Calculated properties

We ran hybrid DFT (HSE06) on Ti3NbCo4Si4 [Pm] and found that its calculated band gap is 0.00 eV. We ran DFT (r2SCAN) on La2Ti2O7 [C2/m] and found that its unit-cell parameter a is 7.484 Å, its unit-cell parameter b is 9.593 Å, its lattice constant c is 5.157 Å, its theoretical density is 4.440 g cm⁻³, its average nearest-neighbor distance is 1.924 Å and its ∠(a, c) of the conventional cell is 101.2 degrees. In experiments on La2Ti2O7 (monoclinic layered perovskite, P21), the density is 5.78 g/cm³ (theoretical density from unit cell). When the (001) surface of Ba5P4 [Cmce] (4.2 Å film) is calculated with hybrid DFT (HSE06), the VBM depth below vacuum is 2.02 eV. When CaY3 [P63/mmc] is calculated with hybrid DFT (HSE06), the calculated band gap is 0.00 eV. We ran hybrid DFT (HSE06) on the (100) surface of Ba2Sr2Ca3 [P-1] (7.7 Å film) and found that its work function is 2.48 eV. We ran hybrid DFT (HSE06) on a (110)-oriented slab of Ti4IrCu (thickness ~8 Å, Li replacing the outermost Cu atoms) and found that its net magnetic moment μ is 0.34 μ_B/atom. We ran DFT (r2SCAN) on the (11-20) face of ordered Hg0.25Zn0.75S [P3m1] (t_film = 3.9 Å) and found that its conduction band minimum below the vacuum level is 3.57 eV. When the (311) face of fcc Pt (t_film = 7.1 Å) is calculated with BEEF-vdW, the near-Fermi-level density of states (DOS, window half-width ≈ 0.2 eV) is 1.891 states/eV per atom. When Pt_Mo (site 1 of 2) in MoN [P31c] (site fraction 1/24) is calculated with DFT (PBEsol) (remark: doubtful: a reported test of magnetic order or of stability may not show what is said of it), the energy of substitution is 4.23 eV. When O substituting for F (next to 2 Co) in Ag2CoAlF7 [Imma] (1 in 28) is calculated with DFT (PBEsol) (remark: doubtful: two programs disagree under PBEsol), the energy of substitution is 1.21 eV. We ran MS1 on Ca2LaInS4 [P2/m] and found that its mean atomic volume is 26.0 Å³/atom. We ran WC on the (100) surface of Sb4SeTe5 [Imm2] (8.7 Å film) and found that its work function is 4.18 eV. We ran N12 on a neutral Mg-on-Zn antisite (site 1 of 3) in MgZn7S8 [P3m1] (32-atom cell) and found that its calculated maximum gap around the Fermi energy is 2.840 eV and its calculated highest occupied to lowest unoccupied eigenvalue gap is 2.840 eV. We ran DFT (r2SCAN) on a neutral Cd-on-La antisite in LaAgCdP2 [P3m1] (45-atom cell, from the pure elements) and found that its formation energy E_f is 4.83 eV. We ran BEEF-vdW on neutral V_Mg (site 2 of 3) in ordered Mg0.5Cd0.5S [P3m1] (48-atom supercell, referenced to the pure elements) (remark: doubtful: it includes the strain energy of another functional's geometry) and found that its formation energy E_f is 5.79 eV. When neutral O_i in NaSrRhF6 [P312] (27-site supercell) is calculated with r2SCAN+D3(BJ), the M_tot per cell is 2 μ_B and the maximum site-projected spin moment is 0.781 μ_B. We ran SCAN on ordered Hf0.5Zr0.5O [P321] (remark: doubtful: it includes the strain energy of another functional's geometry) and found that its E_mix (ref. ZrO and HfO, both P-62m) is 4.099 meV per atom. We ran DFT (r2SCAN) on Ba_Rb in Cs2RbK2CuSb2 [R-3m] (site fraction 1/4) and found that its unit-cell parameter a is 6.213 Å, its lattice constant c is 28.22 Å, its average nearest-neighbor distance at the 14-coordinate dopant site is 4.017 Å and its relative variation of the volume per atom is -0.625 %. When Sr6Rh2Ag [P-31m] is calculated with DFT (r2SCAN), the unit-cell parameter a is 7.471 Å and the lattice constant c is 7.243 Å. We ran hybrid DFT (HSE06) on In4AlAs3Sb2 [Cm] (remark: doubtful: the gap is so narrow that the bands may be inverted) and found that its electron band mass is 0.03 m0. We ran HISS on the (010) face of Ca6PdAu5 [Cmmm] (t_film = 15.1 Å) (remark: doubtful: it includes the strain energy of another functional's geometry) and found that its surface energy per unit area is 0.62 J m⁻². When neutral V_P in RbNa2Cu3P2 [R-3m] (32-atom supercell, referenced to the pure elements) is calculated with SevenNet-l3i5 (machine-learned potential), the formation energy E_f is 2.33 eV. We ran SevenNet-l3i5 (machine-learned potential) on Mg4La2PdPt [Amm2] and found that its VRH shear modulus G is 13.22 GPa, its aggregate Young's modulus Y (VRH) is 36.75 GPa, its highest Γ-point phonon frequency of the simulation cell is 218.2 cm^-1, its E_mix (ref. Mg2LaPd and Mg2LaPt, both Cmcm) is 1.655 meV per atom, its ν (Hill average) is 0.389 and its longitudinal sound velocity vl (polycrystalline) is 3.521 km/s. When the (10-10) face of Mg3Pt2PdGa3 [P-62m] (t_film = 18.1 Å) is calculated with optPBE-vdW (remark: doubtful: it includes the strain energy of another functional's geometry), the surface energy per unit area is 1.21 J m⁻². When neutral F_i in CuInAl4O8 [F-43m] (28-site supercell) is calculated with hybrid DFT (HSE06) (remark: doubtful), the calculated maximum gap around the Fermi energy is 1.116 eV. We ran HISS on the (110) face of Ti2Nb2CN3 [P4/mmm] (t_film = 4.3 Å) and found that its near-Fermi-level density of states (DOS, window half-width ≈ 0.2 eV) is 0.463 states/eV per atom. We ran DFT (r2SCAN) on Y3ScIn2N6 [Pmmm] and found that its enthalpy of formation is -1.33 eV atom⁻¹. When neutral V_Ti (site 3 of 4) in Ti4Pt3NiGe4 [R3m] (36-atom supercell, referenced to the pure elements) is calculated with DFT (r2SCAN), the formation energy E_f is 4.47 eV. We ran DFT (r2SCAN) on the (101) face of Ba3Ni2O6 [I4/mmm] (t_film = 3.8 Å) and found that its near-Fermi-level density of states (DOS, window half-width ≈ 0.2 eV) is 0.395 states/eV per atom, its spin polarization ratio near the Fermi energy is 17.77 % and its maximum site-projected spin moment is 0.953 μ_B. When Ca2FeO3Br [P4/nmm] is calculated with HSE06+D3(BJ) (remark: not the ground state), the maximum site-projected spin moment is 4.027 μ_B. When Al substituting for Sn in TiSnTe4 [I-4] (1 in 5) is calculated with DFT (r2SCAN), the energy of substitution is -0.20 eV. We ran DFT (r2SCAN) on Ca_Mg in Li2MgCl4 [Cmmm] (site fraction 1/4) and found that its unit-cell parameter a is 7.261 Å, its unit-cell parameter b is 10.40 Å, its lattice constant c is 3.676 Å, its average nearest-neighbor distance at the 6-coordinate dopant site is 2.679 Å and its relative variation of the volume per atom is 3.074 %.